compound, space group, theory, result
tetragonal MgHf₂Rh₂, "P4/mbm, tetragonal", r2SCAN, modulus of the hafnium nuclear quadrupole coupling e²Qq/h 1331 MHz; position of the highest-frequency peak in the hafnium NQR spectrum 276 MHz; main component Vzz of the EFG tensor at Rh 4.93 ×10²¹ V/m²; electric field gradient asymmetry η at the rhodium nucleus 0.18
triclinic SrCaYBiO₆, "P1̄, triclinic", r2SCAN, modulus of the calcium nuclear quadrupole coupling e²Qq/h 3.45 MHz; position of the highest-frequency peak in the calcium NQR spectrum 0.735 MHz
BaCaPtGa, Amm2, r2SCAN, modulus of the calcium nuclear quadrupole coupling e²Qq/h 2.86 MHz; position of the highest-frequency peak in the calcium NQR spectrum 0.567 MHz; main component Vzz of the EFG tensor at Ga 7.37 ×10²¹ V/m²; electric field gradient asymmetry η at the gallium nucleus 0.75; modulus of the gallium nuclear quadrupole coupling e²Qq/h 30.5 MHz; position of the highest-frequency peak in the gallium NQR spectrum 16.6 MHz
V2O2(CN2), P-3m1, r2SCAN, modulus of the nitrogen nuclear quadrupole coupling e²Qq/h 0.848 MHz; position of the highest-frequency peak in the nitrogen NQR spectrum 0.636 MHz